compound & symmetry & theory & result \\
\hline
Al$_{2}$B$_{3}$N$_{5}$ & Imm2 & PET-OMat-S+D3(BJ) (machine-learned potential) & volume 7.6 Å³/atom \\
Zr$_{3}$TeSe$_{2}$ & R32 & DFT-PBEsol & energy of formation -1.27 eV/atom \\